Crystal	Symmetry	System	Theory	Result
Cu3Sn	P6_3/mmc, no. 194	[0001], [11-20] shear strain component = +4.5%	DFT-PBEsol	density of states within about 0.2 eV of the Fermi level 0.282 states/eV per atom; energy relative to the unstrained cell 5.772 meV/atom; shear stress 2.858 GPa
BaPbNCl	Pmm2, no. 25	-	r2SCAN+rVV10	density of states within about 0.2 eV of the Fermi level 0.246 states/eV per atom; mean Fermi velocity 3.874 10⁵ m/s
Ag7Cu	P4/mmm, no. 123	+2% biaxial strain in (110), no Poisson relaxation	vdW-DF-cx	density of states within about 0.2 eV of the Fermi level 0.287 states/eV per atom
CaIr2In2	I4/mmm	+3% uniaxial strain along [001], other dimensions held	vdW-DF-C09	density of states within about 0.2 eV of the Fermi level 0.486 states/eV per atom; energy relative to the unstrained cell 11.03 meV/atom; uniaxial stress, positive in tension 5.417 GPa